Computed values

Formula & Symmetry & Theory & Remark & Result \\
\hline
MgFeVMo₃O₁₄ & P2₁, #4 & r²SCAN+U & - & formation energy -2.1 eV per atom \\
ZrTi3 & P63/mmc & r2SCAN meta-GGA & - & volume 19 Å³ per atom \\
SrSnGeO₅ & C2/c, #15 & HSE06 hybrid DFT & - & computed least direct gap 4.51 eV \\
Ag₂Sn₂Te₃ (silver tin telluride) & P2₁/c, #14 & r²SCAN+rVV10, with independent particles & - & film's extinction coefficient k at 248 nm 2.06; film's refractive index n at 248 nm 1.47 \\
Dy3AlS6 & Cmc21 & HSE06 hybrid DFT & 4f levels left out & computed least direct gap 3.19 eV \\
Dy-V-Fe compound DyV₂Fe₁₀ & Immm, #71 & r2SCAN meta-GGA & - & volume 13 Å³ per atom \\
BiCd₂O₂(AsO₄) & Cmc2₁, #36 & Boltzmann equation in r²SCAN & - & mean width of the phonons, as a share of their frequency, at 300 K by the Boltzmann equation in r2SCAN 12.92 % \\
Y₃CoO₆ (yttrium cobalt oxide) & Cmc2₁, #36 & r²SCAN+U & - & density 5.28 g/cm³; energy above competing phases 28 meV/atom \\
Ca₂V₃O₈ (calcium vanadium oxide) & C2/m, #12 & r²SCAN+U+rVV10 & the magnetic order is undecided & net magnetic moment 0.2 μB per atom \\
kyawthuite (BiSbO₄) & C2/c, #15 & HSE06 hybrid DFT & - & computed least direct gap 4.41 eV; computed band gap with spin-orbit coupling 4.10 eV \\
CuHgInTe₃ (copper mercury indium telluride) & C222₁, #20 & HSE06+D3 & - & volume 30 Å³ per atom \\
Mg₃Si₄O₁₀(O₂) & Cc, #9 & a photodiode's simulation (drift-diffusion, with HSE06's gap and AMSET on r²SCAN's bands) & - & photodiode bandwidth 0.05 GHz; bandwidth-efficiency product 0.05 GHz; saturation current density 4.9 A/cm²; quantum efficiency at 193 nm 100 % \\
Hf₂AlN MAX phase & - & r²SCAN+rVV10 & - & net magnetic moment 0.0 μB per atom \\
orthorhombic SrCeO₃ & - & a photodiode's simulation (drift-diffusion, with HSE06's gap and AMSET on r²SCAN's bands) & - & photodiode bandwidth 0.73 GHz; bandwidth-efficiency product 0.73 GHz; saturation current density 200.5 A/cm²; quantum efficiency at 193 nm 100 % \\
Nd-Ag-Zn compound NdAg₈Zn₄ & I4/mmm, #139 & r2SCAN meta-GGA & - & resistivity at 300 K 15 μΩ cm \\
Al₄CO₄ & Cmc2₁, #36 & r2SCAN meta-GGA & - & bulk modulus 138 GPa \\